LaF3(0001), ligand transfer F* + B(CH3)3 → CH3* + BF(CH3)2, which hands CH3 to a top La atom (originally bonded to 9 F), 1.33 nm² cell by r2SCAN+rVV10 -> new C–La bond length in the product 2.76 Å